Simulation summary

r2SCAN+U run on HgCuK2F6 (I4/m) finished: mean atoms-in-molecules (AIM) basin volume for K = 19.2 Å^3, mean atoms-in-molecules (AIM) basin volume for Cu = 8.9 Å^3, mean atoms-in-molecules (AIM) basin volume for Hg = 17.9 Å^3, mean atoms-in-molecules (AIM) basin volume for F = 14.7 Å^3
HSE06 run on UOBr (R-3m) finished: calculated band-gap energy = 0.29 eV
r2SCAN run on ScPt2Ga2 (P21/m) finished: Sc 3d projected DOS at the Fermi level (states/eV per Sc atom) = 0.51, Pt 5d projected DOS at the Fermi level (states/eV per Pt atom) = 0.16, Ga 4s projected DOS at the Fermi level (states/eV per Ga atom) = 0.038, Ga 4p projected DOS at the Fermi level (states/eV per Ga atom) = 0.26
r2SCAN run on Ga9Ir3Eu2 (Cmcm) finished: formation enthalpy = -0.66 eV atom⁻¹
r2SCAN run on CaY2Zn9 (R-3m) finished: worst-axis ρ_0λ = 15.3 ×10⁻¹⁶ Ω m²
HSE06 run on PdLiNa2F6 (P2_1/c) finished: largest sphere-integrated Pd moment magnitude = 0.62 μ_B, largest sphere-integrated F moment magnitude = 0.11 μ_B
r2SCAN run on Pb3Ba5 (I4/mcm) finished: plasma energy ħω_p = 0.91 eV, r.m.s. Fermi speed = 2.65 ×10⁵ m/s, λ × ρ_0 = 167 ×10⁻¹⁶ Ω m², min. plasma freq. = 0.68 eV, largest principal plasma frequency = 1.00 eV, product of resistivity and electron mean free path along the most favourable axis = 137 ×10⁻¹⁶ Ω m²
HSE06 run on ZrNa2GeTe4 (P2/m) finished: calculated band-gap energy = 0.49 eV
r2SCAN run on BaZr(AsO4)2 (C2/m) finished: band-gap shift per unit pressure = 14.6 meV/GPa, calculated slope of E_g versus the natural logarithm of volume = -0.62 eV, calculated slope of the minimum direct gap vs. ln(V/V_0) = -0.78 eV, bulk modulus of elasticity = 42.2 GPa
r2SCAN+rVV10 shifted to the HSE06 gap run on MnAg2GeTe4 (Pmn2_1) finished: refractive index at 589 nm for light polarized along a = 3.24, refractive index n along [010] at λ = 589 nm = 3.24, index of refraction along c at a wavelength of 589 nm = 3.53
r2SCAN+U run on Zn3Cu3Te2O12 (I2_13) finished: average Cu Bader charge = 1.27 e, average Zn Bader charge = 1.39 e, average Te Bader charge = 3.40 e, average O Bader charge = -1.23 e
r2SCAN+U run on MnLi2Br4 (Cmmm) finished: band-gap shift per unit pressure = -68.7 meV/GPa, calculated slope of E_g versus the natural logarithm of volume = 1.51 eV, calculated slope of the minimum direct gap vs. ln(V/V_0) = 1.51 eV, volume scaling exponent of the magnetic moment = 0.01, bulk modulus of elasticity = 22.0 GPa
r2SCAN run on TaTi2C2 (C2/c) finished: DOS at the Fermi level = 0.40 per eV per atom
r2SCAN run on InPd5Sc3 (P6_3/mcm) finished: R at λ = 450 nm = 43 %, R at λ = 550 nm = 44 %, R at λ = 633 nm = 52 %, R at λ = 650 nm = 54 %
r2SCAN + spin-orbit coupling run on FeMnCrGe (F-43m) finished: m_orb(Cr) for M ∥ a = -0.007 μ_B, m_orb(Mn) for M ∥ a = 0.008 μ_B, m_orb(Fe) for M ∥ a = -0.014 μ_B
r2SCAN + spin-orbit coupling run on PdVTi2 (Ama2) finished: anisotropy constant K = 0.26 MJ/m³, magnetocrystalline anisotropy (MCA) = 0.10 meV per magnetic atom
HSE06 run on RbKWS4 (P21/m) finished: calculated direct gap E_g^dir = 2.84 eV, calculated electronic band gap E_g with SOC included = 2.81 eV, calculated minimum vertical band gap in the presence of SOC = 2.83 eV
HSE06 run on LaSe2O6 (P2_1/c) finished: calculated direct gap E_g^dir = 1.57 eV
r2SCAN+rVV10 run on C10H12IN5O3 (P2_1) finished: mean atoms-in-molecules (AIM) basin volume for C = 7.4 Å^3, mean atoms-in-molecules (AIM) basin volume for H = 4.9 Å^3, mean atoms-in-molecules (AIM) basin volume for O = 14.9 Å^3, mean atoms-in-molecules (AIM) basin volume for N = 14.8 Å^3, mean atoms-in-molecules (AIM) basin volume for I = 39.7 Å^3
r2SCAN+rVV10 run on CuP2Se6 (C2/c) finished: DOS at the Fermi level = 0.42 per eV per atom
r2SCAN run on Mg3B7O13F (R3c) finished: effective mass of electrons = 0.77 m₀
r2SCAN run on Y2AgF7 (R-3m) finished: band-gap shift per unit pressure = -9.0 meV/GPa, calculated slope of E_g versus the natural logarithm of volume = 0.70 eV, calculated slope of the minimum direct gap vs. ln(V/V_0) = 0.69 eV, bulk modulus of elasticity = 77.8 GPa
r2SCAN+U run on LiMnSO4F (P-1) finished: hole effective mass m_h* at 6° from [001] = 12 m₀, hole effective mass m_h* at 6° from the (100) normal = 41 m₀
HSE06 run on FeSO4 (Pnma) finished: calculated band-gap energy = 4.25 eV
r2SCAN run on Bi2AgF8 (C2/m) finished: 4d-projected electron count per Ag site in the occupied bands = 9.3, centre of gravity of the occupied Ag 4d states with respect to the top of the valence band = -2.10 eV, 6s-projected electron count per Bi site in the occupied bands = 1.9, centre of gravity of the occupied Bi 6s states with respect to the top of the valence band = -7.17 eV, 6p-projected electron count per Bi site in the occupied bands = 1.0, centre of gravity of the occupied Bi 6p states with respect to the top of the valence band = -3.95 eV
r2SCAN run on Al3Pt4Ca2Ge (P-4m2) finished: R at λ = 450 nm = 56 %, R at λ = 550 nm = 64 %, R at λ = 633 nm = 61 %, R at λ = 650 nm = 62 %
r2SCAN+rVV10 run on Pu2ICl3 (C2/m) finished: formation enthalpy = -2.00 eV atom⁻¹
r2SCAN+rVV10 run on InAlF4 (C2/m) finished: Al quadrupolar coupling constant C_Q (absolute value) = 6.44 MHz, frequency of the uppermost Al NQR line = 1.71 MHz
r2SCAN run on Ni5SiSb (P4/mmm) finished: C11 = 236 GPa, C12 = 123 GPa, C13 = 163 GPa, C33 = 262 GPa, C44 = 92.3 GPa, C66 = 91.5 GPa
HSE06 run on TlRb3O3 (C2/m) finished: calculated band-gap energy = 2.74 eV
r2SCAN run on ZrMn6Ga2Sn4 (P6/mmm) finished: V/N = 18.0 Å3/atom
HSE06 run on VSrRbCl6 (P312) finished: calculated band-gap energy = 3.05 eV